Simulation summary

Compound & Case & Theory & In–As distance to the leaving group [Å] \\
\hline
intermediate 2 for H$_2$O$_2$ oxidation of the In-As bond of In(OH)$_2$(H$_2$O)-AsH$_2$ (InAs cluster model) in aqueous solution & 4 further explicit waters, etchant at 1 mol/L, multistep oxidation; at this point: with the bond whole and no new group other than water on the metal after the oxidant has split & B3LYP-D4/C-PCM & 2.825 \\